DFT results

Na2N2F (R-3m, No. 166)
functional: G₀W₀@r2SCAN
G0W0 band narrowing at the Fermi level (r2SCAN starting point): 12 %
r2SCAN+G0W0 occupied QP bandwidth: 0.64 eV
Fermi-level renormalisation factor Z from single-shot GW on r²SCAN: 0.475

Bi2InTe4 (R-3m, No. 166)
functional: G₀W₀@r2SCAN
G0W0 band narrowing at the Fermi level (r2SCAN starting point): -4 %
r2SCAN+G0W0 occupied QP bandwidth: 6.10 eV
Fermi-level renormalisation factor Z from single-shot GW on r²SCAN: 0.724